{"formula": "Sr₆N₂Te₃", "sg": "I4/mmm", "case": "for T = 600 K", "xc": "r2SCAN+rVV10", "κL along a in a single 100 nm grain [W/mK]": 1.2, "b-axis lattice thermal conductivity of a single 100 nm grain [W/mK]": 1.2, "lattice thermal conductivity along the c axis within a single 100 nm grain [W/mK]": 0.55}
{"formula": "Cu₂CaO₄", "sg": "Pmna", "case": "for T = 600 K", "xc": "DFT (r2SCAN)", "κL along a in a single 100 nm grain [W/mK]": 5.2, "b-axis lattice thermal conductivity of a single 100 nm grain [W/mK]": 1.7, "lattice thermal conductivity along the c axis within a single 100 nm grain [W/mK]": 3.9}
{"formula": "Nb₂CrO₆", "sg": "C2/c", "case": "for T = 300 K", "xc": "r2SCAN+U", "κL along a in a single 100 nm grain [W/mK]": 2.7, "b-axis lattice thermal conductivity of a single 100 nm grain [W/mK]": 3.5, "lattice thermal conductivity along the c axis within a single 100 nm grain [W/mK]": 5.7}
{"formula": "Sr2RuNbO6", "sg": "I4/m", "case": "at 600 K", "xc": "DFT (r2SCAN)", "κL along a in a single 100 nm grain [W/mK]": 2.1, "b-axis lattice thermal conductivity of a single 100 nm grain [W/mK]": 2.1, "lattice thermal conductivity along the c axis within a single 100 nm grain [W/mK]": 2.5}
{"formula": "yttrium oxyfluoride", "sg": "Pnma", "case": "for T = 300 K", "xc": "DFT (r2SCAN)", "κL along a in a single 100 nm grain [W/mK]": 5.1, "b-axis lattice thermal conductivity of a single 100 nm grain [W/mK]": 6.3, "lattice thermal conductivity along the c axis within a single 100 nm grain [W/mK]": 5.8}
{"formula": "BiB₂O₅H", "sg": "P3₁", "case": "for T = 300 K", "xc": "DFT (r2SCAN)", "κL along a in a single 100 nm grain [W/mK]": 0.91, "b-axis lattice thermal conductivity of a single 100 nm grain [W/mK]": 0.91, "lattice thermal conductivity along the c axis within a single 100 nm grain [W/mK]": 1.8}
{"formula": "ZnSmCsTe₃", "sg": "Cmcm", "case": "for T = 300 K", "xc": "r2SCAN+rVV10", "κL along a in a single 100 nm grain [W/mK]": 1.3, "b-axis lattice thermal conductivity of a single 100 nm grain [W/mK]": 0.34, "lattice thermal conductivity along the c axis within a single 100 nm grain [W/mK]": 0.84}
{"formula": "Cr₃CoMg₂S₈", "sg": "R3̄m", "case": "for T = 300 K", "xc": "DFT (r2SCAN)", "κL along a in a single 100 nm grain [W/mK]": 8.8, "b-axis lattice thermal conductivity of a single 100 nm grain [W/mK]": 8.8, "lattice thermal conductivity along the c axis within a single 100 nm grain [W/mK]": 9.2}
{"formula": "V₂FeSe₄", "sg": "Cm", "case": "for T = 300 K", "xc": "DFT (r2SCAN)", "κL along a in a single 100 nm grain [W/mK]": 1.7, "b-axis lattice thermal conductivity of a single 100 nm grain [W/mK]": 2.8, "lattice thermal conductivity along the c axis within a single 100 nm grain [W/mK]": 1.6}
{"formula": "Y₄C₇", "sg": "P2₁/c", "case": "for T = 600 K", "xc": "DFT (r2SCAN)", "κL along a in a single 100 nm grain [W/mK]": 3.1, "b-axis lattice thermal conductivity of a single 100 nm grain [W/mK]": 2.2, "lattice thermal conductivity along the c axis within a single 100 nm grain [W/mK]": 2.1}
{"formula": "MgMnSiO5", "sg": "P-1", "case": "at 300 K", "xc": "r2SCAN+U", "κL along a in a single 100 nm grain [W/mK]": 3.5, "b-axis lattice thermal conductivity of a single 100 nm grain [W/mK]": 3.0, "lattice thermal conductivity along the c axis within a single 100 nm grain [W/mK]": 2.7}
{"formula": "ZnTiN2", "sg": "Pna21", "case": "at 600 K", "xc": "DFT (r2SCAN)", "κL along a in a single 100 nm grain [W/mK]": 5.9, "b-axis lattice thermal conductivity of a single 100 nm grain [W/mK]": 5.8, "lattice thermal conductivity along the c axis within a single 100 nm grain [W/mK]": 6.5}
{"formula": "RhFeMgO₄", "sg": "P4₁22", "case": "for T = 600 K", "xc": "r2SCAN+U", "κL along a in a single 100 nm grain [W/mK]": 6.0, "b-axis lattice thermal conductivity of a single 100 nm grain [W/mK]": 6.0, "lattice thermal conductivity along the c axis within a single 100 nm grain [W/mK]": 6.6}
{"formula": "AlCa₃As₃", "sg": "Pnma", "case": "for T = 300 K", "xc": "DFT (r2SCAN)", "κL along a in a single 100 nm grain [W/mK]": 1.4, "b-axis lattice thermal conductivity of a single 100 nm grain [W/mK]": 2.9, "lattice thermal conductivity along the c axis within a single 100 nm grain [W/mK]": 1.2}
{"formula": "RhFeBaO₆", "sg": "P312", "case": "for T = 300 K", "xc": "r2SCAN+U", "κL along a in a single 100 nm grain [W/mK]": 5.6, "b-axis lattice thermal conductivity of a single 100 nm grain [W/mK]": 5.6, "lattice thermal conductivity along the c axis within a single 100 nm grain [W/mK]": 2.2}
{"formula": "ZnCdGe₂P₄", "sg": "I4̄", "case": "for T = 600 K", "xc": "DFT (r2SCAN)", "κL along a in a single 100 nm grain [W/mK]": 4.0, "b-axis lattice thermal conductivity of a single 100 nm grain [W/mK]": 4.0, "lattice thermal conductivity along the c axis within a single 100 nm grain [W/mK]": 3.6}